Simulation summary

Q: What does HSE06 on r²SCAN geometries give for a Ga atom (neighbours O at 1.86, 1.91 and 1.96 Å; nearest metal In at 3.08 Å; 1.82 Å from the defect) with the most spin in its sphere at an O vacancy with one H 3.7 Å away (charge 0; as H on metal; the missing O was bonded to 3 Ga; the metals nearest to the vacant site are Ga at 1.8 Å, Ga at 1.9 Å, In at 2.7 Å, Ga at 2.9 Å and Ga at 3.8 Å) in amorphous In-Ga oxide (In:Ga = 1:2) (remark: a learned potential made the glass; this form is never the stable one in HSE06)?
A: The s-channel spin population in the atom's projector augmented-wave sphere is 0.138 electrons, the np↑ − np↓ within the atomic PAW sphere is 0.104 electrons and the local d spin magnetization in the PAW sphere is 0.004 electrons.

Task: estimate the HSE06 on r²SCAN geometries result for an In atom (neighbours O at 2.11, 2.15, 2.18, 2.26, 2.27 and 2.51 Å; nearest metal In at 3.16 Å; 5.72 Å from the defect) at an O vacancy holding one H (charge 0; as H on metal; the missing O was bonded to 1 Ga and 2 Zn; nearest metals Zn at 1.8 Å, Ga at 1.9 Å, Zn at 2.0 Å, Zn at 2.7 Å and Zn at 3.3 Å) in amorphous InGaZnO4 (remark: a learned potential made the glass; it may ionize in a larger cell; this form is never the stable one in HSE06).
Answer: s-channel spin population in the atom's projector augmented-wave sphere 0.001 electrons, np↑ − np↓ within the atomic PAW sphere 0.000 electrons and local d spin magnetization in the PAW sphere 0.000 electrons

Task: estimate the r2SCAN meta-GGA result for the F–Y complex (F_O–Y_Hf) in monoclinic HfO2 (charge 0, on the O site with 3 Hf at 2.04 to 2.14 Å, atom: Y with 6 O at 2.15 to 2.33 Å and 1 F at 2.24 Å, part of the defect).
Answer: ground-state q_Bader(Y) 2.24 e

Task: estimate the rev-vdW-DF2 result for CH3O on Ir(211) with 1.6 preadsorbed MeCp ligands per nm² (supercell area of 1.82 nm²) (remark: this method missed its lab check on clean surfaces; the clean surface's cell may differ in width).
Answer: weakening of adsorption relative to the clean surface (positive if weaker) 0.13 eV

Task: estimate the HISS result for a silicon dangling bond with two O back-bonds and one Si back-bond near the SiO2/Si(001) interface (model no. 2) (0.9 Å into the amorphous SiO2 from interface 1, total charge 0, reaction: Si-F → bare Si + F in a nearby bond) (remark: one path at one site in one model; a route with other bond changes is lower; the end is hardly a minimum; not checked against measurements).
Answer: barrier height for the reverse reaction 0.00 eV

Task: estimate the r²SCAN+rVV10 result for one triplet O2 molecule in Ta2O5 with an amorphous structure (at rest in the lowest-energy site of one cell, centered 2.45 Å from the nearest atom of the pristine glass, shortest O–O contact 2.60 Å) (remark: a learned potential made the glass; the search can miss sites where the gas takes an electron or reacts).
Answer: harmonic vibrational frequency of the guest's highest mode with the glass atoms frozen 1620 cm⁻¹, 2nd highest harmonic vibrational wavenumber of the guest in the rigid glass 230 cm⁻¹, guest harm. vib. freq. (3rd highest, glass fixed) 150 cm⁻¹, guest harm. vib. freq. (4th highest, glass fixed) 140 cm⁻¹, guest harm. vib. freq. (5th highest, glass fixed) 130 cm⁻¹ and guest harm. vib. freq. (6th highest, glass fixed) 100 cm⁻¹

Q: What does r2SCAN meta-GGA give for MgF2 (space group P42/mnm, No. 136) (rutile structure, uniaxial tensile stress along [001]) (remark: past the first instability in r2SCAN)?
A: The volume strain εV in tension at ε = 35% is 18.9 %, the volume strain εV in tension at ε = 37.5% is 20.7 % and the volume strain εV in tension at ε = 40% is 22.3 %.

Task: estimate the r2SCAN meta-GGA result for a Ga atom (bonded to 4 O at 1.85 to 1.89 Å) in amorphous Ga-Zn oxide (Ga:Zn = 5:1) (defect-free, quenched sample 6) (remark: such values missed their lab check; a learned potential made the glass; the sign means little, as η is near 1).
Answer: ⁷¹Ga NMR quadrupolar coupling parameter C_Q -15.4 MHz and electric-field-gradient (EFG) asymmetry η 1

Task: estimate the RPBE result for a single zinc adatom on a bare RuAl(110) surface (no reaction with the surface) (remark: the same calculation in r2SCAN+rVV10 missed its lab check).
Answer: energy released on adsorbing a free atom from vacuum (positive if exothermic) 1.17 eV

Task: estimate the transition-state theory on r²SCAN+rVV10 result for the reaction Si-C + HCl → Si-Cl + H-C of one molecule with one Si-C bond in hydrogenated amorphous silicon carbon nitride (SiCN:H) with 21 at.% H (model composition Si46N32C26H28) (at one 1.96 Å bond picked for a low transition state and as typical, with the attacked Si bonded to 2 N and 2 C, and the leaving C to 1 H and 3 Si at angles of 106°, 114° and 120° to the bond) (remark: not checked against measurements; the glass is a bond-switching model; this glass's gap and easiest reactions may be those of defects; no tunnelling or back reaction).
Answer: log10 of the reaction rate constant k in s⁻¹ at 400 °C, starting from the molecular precursor state beside the bond 5.6, log10 per-bond rate (s⁻¹, equilibrated with 1 bar of gas, 400 °C) 2.7, log10 of the reaction rate constant k in s⁻¹ at 900 °C, starting from the molecular precursor state beside the bond 8.6 and log10 per-bond rate (s⁻¹, equilibrated with 1 bar of gas, 900 °C) 4.2

Q: What does PW6B95-D3(BJ)//ωB97X-D3(BJ) give for the exit-channel complex of the gas-phase VOCl3 + AlH(CH3)2 → VH(O)Cl2 + Al(CH3)2Cl ligand exchange (multiplicity = 1) (remark: not checked against measurements)?
A: The enthalpy change from the free reactants at 298 K is -132.7 kJ mol⁻¹.

Task: estimate the PBEsol on rescaled r²SCAN geometries result for a substrate-free layer, 1.83 nm thick, parallel to the (112) plane of Al3Ti (space group I4/mmm, No. 139) (Al3Ti-type (D0₂₂), 8 atomic layers, at 300 K, current direction [1-10]) (remark: not checked against measurements; functionals differ widely on its moments).
Answer: ballistic conductance per width G/W at -0.2 eV relative to the Fermi level 8.93 G₀/nm, ballistic conductance per width G/W at -0.1 eV relative to the Fermi level 7.64 G₀/nm, ballistic conductance per width G/W at +0.1 eV relative to the Fermi level 7.09 G₀/nm and ballistic conductance per width G/W at +0.2 eV relative to the Fermi level 6.57 G₀/nm

Q: What does r²SCAN on r²SCAN+rVV10 geometries give for a surface Ag atom (bonded to 9 Ag, and to O of the adsorbate; level with the adsorbate-free surface's top heavy atom; one of 3 alike) beside the adsorbed product of the step H2O → OH* + H* (H2O dissociates at a bond to H) on uncovered (111) face of silver (surface coverage 0.87 nm⁻²) (remark: the product may have lower forms)?
A: The Bader atomic charge q(Ag) in the electronic ground state is 0.16 e and the q_Bader(Ag) with the core hole (hole charge included) is 0.59 e.

Q: What does PBEsol with a finer k-mesh on r²SCAN+rVV10 geometries give for an MFM capacitor at V = 0 (film: Pca21 HfO2 (001), both electrodes: Pt (111)) (thickness 8 cation planes, fcc-Pt strained in plane to the ferroelectric, atomically sharp interfaces, monodomain, polarization with respect to the cubic fluorite phase) (remark: the same calculation in HSE06 missed its lab check; the electrode is strained by up to 6.2%; an electrode reconstructed)?
A: The p-type SBH (polarization into the interface) is 1.26 eV.

Q: What does r²SCAN+rVV10 give for an MFM capacitor at V = 0 (film: Pca21 HfO2 (001), both electrodes: W (110)) (8 cation planes thick, bcc W strained to fit the film, abrupt single-domain model, polarization counted from cubic fluorite, with 1/2 H added for each outermost cation at its top interface, polarized toward the top interface) (remark: the same calculation in HSE06 missed its lab check)?
A: The EC − EF at the interface that the polarisation points away from is 1.87 eV, the n-type Schottky barrier with polarisation pointing towards the interface is 2.20 eV, the EF − EV at the interface that the polarisation points away from is 3.11 eV and the p-type SBH (polarization into the interface) is 2.78 eV.

Q: What does r2SCAN meta-GGA give for an extra Re atom in amorphous W2C (relaxed from the largest voids, mean over sites) (remark: not checked against measurements; a learned potential made the glass; an estimate, as the glass settled further at some sites; the glass settled further at some sites)?
A: The solution energy with respect to elemental bulk Re is 0.65 eV.

Task: estimate the ωB97X-D3(BJ) result for an intermediate of the gas-phase ligand exchange Ru(C2H5)Cp(CO)2 + Al(CH3)3 → Ru(C2H5)(CH3)(CO)2 + Al(CH3)2Cp (singlet spin state, old bonds retained alongside the new).
Answer: molar entropy at 298 K and 1 bar referenced to the isolated reactants -211.9 J/(mol K), Ru···Al separation in the additional bonding contact between the reactants 2.51 Å, Ru-Al Mayer bond order (extra bond between the reactants) 0.27, Ru···C separation in the additional bonding contact between the reactants 2.34 Å, Ru-C Mayer bond order (extra bond between the reactants) 0.41 and Hirshfeld charge of the first reactant fragment 0.01 e

Q: What does ωB97M-V//ωB97X-D3(BJ) give for the gas-phase ligand exchange Al(CH3CH(CH3)O)(CH3)2 + SiCl(CH3)3 → Al(CH3CH(CH3)O)(CH3)Cl + Si(CH3)4?
A: The Eckart κ(T) for the highest transition state at T = 100 °C is 1, the Eckart κ(T) for the highest transition state at T = 200 °C is 1, the Eckart κ(T) for the highest transition state at T = 300 °C is 1 and the Eckart κ(T) for the highest transition state at T = 400 °C is 1.

Q: What does ωB97M-V/C-PCM//B3LYP-D4 with no outer waters give for [Cu(H2O)6]²⁺ + C6H15NO3 = [Cu(C6H15NO3)(H2O)]²⁺ + 5 H2O (aqueous) (ligand, in any protonation state: triethanolamine) (remark: the same calculation in ωB97M-V/SMD missed its lab check; a structure keeps a stray imaginary mode)?
A: The decadic logarithm of the complexation constant at 25 °C is 12.4.

Q: What does ωB97X-D3(BJ) give for gaseous Ru(CH3CH(CH3)O)Cl3?
A: The dipole moment is 5.42 D.

Q: What does rev-vdW-DF2 give for a parallel bilayer of GaSe-type InTe in AbbA BccB stacking (site order: bottom to top, uppercase = anion) (remark: not checked against measurements; sensitive to the choice of valence shells)?
A: The van der Waals gap (distance between facing atomic planes) is 3.224 Å.

Q: What does r2SCAN meta-GGA give for NbP (space group I41md, No. 109) (NbAs structure, under uniaxial tensile stress along [001]) (remark: this method missed its lab check)?
A: The ideal tensile strength σ_ideal at the first Cauchy stress maximum is 36.7 GPa and the ideal strength to Young's modulus ratio is 0.168.

Task: estimate the ωB97M-V//ωB97X-D3(BJ) result for gaseous TaCl4(hfac) (name: tetrachloro(hexafluoroacetylacetonato)tantalum).
Answer: contribution of carbon 2p atomic orbitals to the molecular orbital holding the excess electron in the relaxed anion 60 %, contribution of oxygen 2p atomic orbitals to the molecular orbital holding the excess electron in the relaxed anion 16 %, contribution of tantalum 5d atomic orbitals to the molecular orbital holding the excess electron in the relaxed anion 10 %, contribution of chlorine 3p atomic orbitals to the molecular orbital holding the excess electron in the relaxed anion 7 % and RMS orbital radius of the additional electron in the relaxed negative ion 2.1 Å

Task: estimate the LAK on r²SCAN geometries result for an O atom (bonded to 1 In and 2 Ga; 3.26 Å from the defect) at interstitial H (charge -1; as a hydroxyl; nearest metals Ga at 2.4 Å, In at 2.6 Å, Ga at 2.7 Å, Ga at 2.9 Å and Ga at 2.9 Å) in amorphous In-Ga oxide (In:Ga = 1:5) (remark: such values missed their lab check; a learned potential made the glass; metals trap two of the electrons, and in HSE06 such forms are almost never as stable as charge +1).
Answer: nuclear quadrupole coupling constant C_Q of ¹⁷O 5.97 MHz

Task: estimate the r2SCAN meta-GGA result for a perfect crystal of hcp Ru (pulled normal to (10-11) at 0 K with the lateral lattice held and no shear, in its smallest cell, which allows no slip).
Answer: mean lateral stress at the peak normal stress (tension positive) 22.8 GPa

Q: What does rev-vdW-DF2 give for the band of the C-C stretch of CH bonded to two C and Ru (mixed with the bend of CH bonded to two C and Ru; the higher in wavenumber of 2 such; one mode per cell) at the reacting site after the step Ru(chd)(CO)3 → Ru(chd)(CO)2* + CO (chd = 1,3-cyclohexadiene) on (0001) face of beta-Si3N4 carrying 6.0 NH2 sites and 6.0 NH sites per nm² (1.5 nm² surface cell) (remark: not checked against measurements; the product may have lower forms)?
A: The IIR per cell (E ⊥ surface) is 2.1 km/mol.

Task: estimate the r²SCAN+rVV10 result for the reaction Si-O + H2 → Si-H + H-O of one molecule with one Si-O bond in Hf2Si2O5N2 with an amorphous structure (at one 1.61 Å bond picked for a low transition state, with the attacked Si bonded to 3 O and 1 N, and the leaving O to 1 Si and 1 Hf at an angle of 97° to the bond, with the molecule beside it, before it reacts) (remark: a learned potential made the glass; other bonds change too).
Answer: d(Si–O) between the attacked and leaving atoms 1.61 Å, internuclear distance r between the target silicon and the molecule's hydrogen atom that attacks it 3.80 Å, H(attacking)–H(transferred) distance 0.77 Å and leaving O–transferred H separation 1.76 Å

Task: estimate the rev-vdW-DF2 result for the reaction Si2Cl6* → SiCl2SiCl3* + Cl* on Ni/Si-terminated NiSi(111) precovered with 1.9 Me-amd per nm² (1.54 nm² cell, Me-amd: N,N'-dimethylacetamidinate) (remark: the search may have missed a lower arrangement of the layer).
Answer: TS Si···Cl distance (bond cleavage) 2.17 Å, ν‡ (magnitude of the imaginary frequency, fixed slab) 69 cm⁻¹, net Bader charge of the adsorbate at the transition state -0.47 e and ZPVE correction to the forward barrier height -0.04 eV

Task: estimate the r²SCAN+rVV10 result for La/Nb co-substituted ZrO2 (monoclinic, P21/c) with cation fractions of 6.25% and 6.25%, respectively (film constrained in plane to the (001) net of the polar phase, biaxially strained by -2%, own lowest-energy orientation, alloy modeled by one Zr28La2Nb2O64 SQS) (remark: not checked against measurements).
Answer: total energy difference with respect to the Pca2_1 ferroelectric film -5.1 meV per formula unit

Task: estimate the PBE0-D3(BJ)//ωB97X-D3(BJ) result for gaseous Ir(SiCl3)Cl2 (remark: strong spin-orbit coupling is left out).
Answer: singlet–triplet gap (ES − ET) 21.1 kJ mol⁻¹

Q: What does HSE06 on r²SCAN geometries give for an In atom (bonded to 5 O and 1 H; to 5 O without the defect; 2.08 Å from the defect) at interstitial H (charge -1; as H on metal; nearest metals Zn at 1.9 Å, Ga at 2.0 Å, In at 2.1 Å, In at 3.1 Å and In at 3.1 Å) in amorphous In-Ga-Zn-O (In:Ga:Zn = 10:1:1) (remark: such values missed their lab check, which had only other elements; a learned potential made the glass; usually not the lowest form at this charge; the sign means little, as η is near 1)?
A: The C_Q (e²qQ/h) of ¹¹⁵In is -124 MHz.

Q: What does r2SCAN meta-GGA give for a free-standing 0.44 nm thick (110) film of Ru2Al3 (space group I4/mmm) (2 atomic layers, 300 K, current along [1-10]) (remark: not checked against measurements; magnetic here, unlike the bulk, perhaps spuriously; functionals differ widely on its moments)?
A: The ballistic conductance per width G/W at -0.2 eV relative to the Fermi level is 5.19 G₀/nm, the ballistic conductance per width G/W at -0.1 eV relative to the Fermi level is 4.83 G₀/nm, the ballistic conductance per width G/W at +0.1 eV relative to the Fermi level is 4.75 G₀/nm and the ballistic conductance per width G/W at +0.2 eV relative to the Fermi level is 4.71 G₀/nm.